Q: What does r2SCAN meta-GGA give for monoclinic Bi2GeTeO8 (No. 13)?
A: The bulk elastic modulus is 118 GPa.

Q: What does r2SCAN meta-GGA give for monoclinic ordered Rb0.5Na0.25Li0.25CaI3 (No. 12)?
A: The bulk elastic modulus is 12 GPa.

Task: estimate the r2SCAN meta-GGA result for triclinic Na15CuSi16O16N16 (No. 1).
Answer: bulk elastic modulus 112 GPa

Task: estimate the r2SCAN meta-GGA result for δ-lithium aluminate.
Answer: bulk elastic modulus 171 GPa

Task: estimate the r2SCAN meta-GGA result for rhombohedral lanthanum tungsten nitride.
Answer: bulk elastic modulus 182 GPa

Task: estimate the r2SCAN meta-GGA result for InAl3O6 (R3).
Answer: bulk elastic modulus 226 GPa

Task: estimate the r2SCAN meta-GGA result for rhombohedral PbMgO3 (No. 148).
Answer: bulk elastic modulus 138 GPa

Q: What does r2SCAN meta-GGA give for monoclinic LuHf2(CN2)N3 (No. 12)?
A: The bulk elastic modulus is 98 GPa.

Task: estimate the r2SCAN meta-GGA result for TaNiPd (P4/nmm).
Answer: bulk elastic modulus 226 GPa

Task: estimate the r2SCAN meta-GGA result for rhombohedral Y3Hf2N5 (No. 166).
Answer: bulk elastic modulus 212 GPa

Q: What does r2SCAN meta-GGA give for monoclinic GdTiNbO6 (gadolinium titanium niobate) (No. 14)?
A: The bulk elastic modulus is 162 GPa.

Q: What does r2SCAN meta-GGA give for tetragonal Hf2CN (No. 141)?
A: The bulk elastic modulus is 264 GPa.

Task: estimate the r2SCAN meta-GGA result for Sc2Zr7N10 (C2/m).
Answer: bulk elastic modulus 227 GPa

Task: estimate the r²SCAN+rVV10 result for monoclinic Na2MgHfTe4 (No. 10).
Answer: bulk elastic modulus 36 GPa

Task: estimate the r2SCAN meta-GGA result for cubic Ca6Sc4Mg19 (No. 216).
Answer: bulk elastic modulus 32 GPa

Task: estimate the r2SCAN meta-GGA result for MnP-type tungsten phosphide (No. 62).
Answer: bulk elastic modulus 230 GPa

Q: What does r2SCAN meta-GGA give for orthorhombic KBa7Hf8N16 (No. 38)?
A: The bulk elastic modulus is 107 GPa.

Q: What does r2SCAN meta-GGA give for tetragonal ZnAlCrO4 (No. 91)?
A: The bulk elastic modulus is 206 GPa.

Q: What does r²SCAN+U give for triclinic GdAg7Mn7InF48 (No. 1)?
A: The bulk elastic modulus is 29 GPa.

Q: What does r2SCAN meta-GGA give for orthorhombic tungsten dioxide (No. 62)?
A: The bulk elastic modulus is 243 GPa.

Q: What does r2SCAN meta-GGA give for tetragonal LiAlSi2N4 (No. 82)?
A: The bulk elastic modulus is 203 GPa.

Q: What does r2SCAN meta-GGA give for tetragonal Sc4TcPt11 (No. 139)?
A: The bulk elastic modulus is 213 GPa.

Q: What does r2SCAN meta-GGA give for InSnI3 (Pnma)?
A: The bulk elastic modulus is 12 GPa.

Q: What does r2SCAN meta-GGA give for cubic LiCu2Al (No. 225)?
A: The bulk elastic modulus is 99 GPa.